r2SCAN with the gap of HSE06, with independent particles run on monoclinic GaNbO4 (C2/m, monoclinic), gap: HSE06, wavelength: 589, pitch: 265, height: 471 finished: film's refractive index n at 589 nm = 2.05, film's extinction coefficient k at 589 nm = 0.00